First-principles data

TM gives selenium incorporated on the tellurium sublattice (site 1 of 2) in monoclinic Sc5BiTe4 (C2/m, no. 12) (1 in 12) a density of states N(E) averaged over approximately EF ± 0.4 eV of 0.640 states/eV per atom.